DFT results

1. Mo(321) with adsorbed MoOI: rev-vdW-DF2 nearest-neighbour distance from adsorbate Mo to surface Mo 2.45 angstrom, nearest-neighbour I_ads–Mo_surf distance 2.93 angstrom, nearest-neighbour O_ads–Mo_surf distance 2.03 angstrom, Mo-I bond length of the adsorbed species 3.04 angstrom, Mo-O bond length of the adsorbed species 2.06 angstrom